Computed values

- Pb2SeTe (R-3m): PET-OMAD-S (machine-learned potential) atomic volume 30.9 Å³/atom
- defect chalcopyrite cadmium gallium telluride, +3.6% biaxial strain in the (001) plane, other dimensions held: GGA-PBEsol strain energy per atom 14.08 meV atom⁻¹, average of the two in-plane principal stresses (tension taken as positive) 1.903 GPa
- HfSSe, ultrathin sheet, +1% biaxial strain in its plane: GGA-PBEsol conduction band minimum below the vacuum level 5.09 eV
- BeCd3S2Se2 (P3m1), +1% biaxial strain in the (11-20) plane: GGA-PBE direction-averaged hole mass mh (harmonic mean) 0.363 m_0
- CsCl-type LiAg: GGA-PBEsol mass density 6.262 g cm⁻³, mean NN distance 2.704 angstrom, lattice constant a 3.122 angstrom, avg. NN distance at the Ag site (8 neighbors) 2.704 angstrom [experiment: density 5.99 g/cm³ (CsCl type), a = 3.174 Å (cubic)]
- ordered Si0.5Sn0.5 (P3m1, trigonal): GW (G0W0 from PBE) (remark: doubtful: the step to a band edge, which was taken from another method's bands, may not hold here) theoretical smallest valence-to-conduction band gap at the same k-point 0.779 eV
- K2PtCl6-type Rb2WCl6: GGA-PBEsol density of electronic states g(E) within roughly 0.2 eV on either side of the Fermi level 1.151 states/eV per atom, Hill-averaged shear modulus GH 7.56 GPa, modulus of elasticity (Hill average) 19.32 GPa, elastic modulus C11 21.83 GPa, elastic modulus C12 10.80 GPa, elastic modulus C44 9.34 GPa
- silver chromite (AgCrO2) (C2/m, monoclinic), +1.5% biaxial strain in the (010) plane, other dimensions held: GGA-PBEsol largest atomic spin magnetic moment 2.658 Bohr magnetons, strain energy per atom 6.022 meV atom⁻¹, average of the two in-plane principal stresses (tension taken as positive) 5.760 GPa
- Sc3InAl2N6 (P3m1, trigonal), at 4 GPa: GGA-PBEsol (remark: without LO-TO splitting) maximum zone-center phonon frequency (no LO-TO splitting) 714 1/cm
- GeBi2Te4, sheet, +3% biaxial strain in its plane: HSE06@PBE IP 5.55 eV
- HfWSiPd (Pmmm, orthorhombic): PET-OMAD-S (machine-learned potential) bulk modulus K 194 GPa
- GaTiTaO6 (P42nm, tetragonal): PBEsol+U CBM effective mass 0.92 m_0